Calculated properties

Formula, Symmetry, System, Functional, Remark, Result
TiSiO4, F-43m, -, PBE+U, -, bulk modulus 111 GPa
AlIn4P2As3, "C2, #5", -, PBE, doubtful: it includes the strain energy of another functional's geometry, energy of formation -0.30 eV per atom
GaIn3Se3S, -, "2D slab, isotropic in-plane strain of -1.2%", revPBE+D3(BJ), -, mean electron mass 0.20 electron masses
HfCd2, Fd-3m, -, LDA, -, density of states within about 0.2 eV of the Fermi level 1.252 states/eV per atom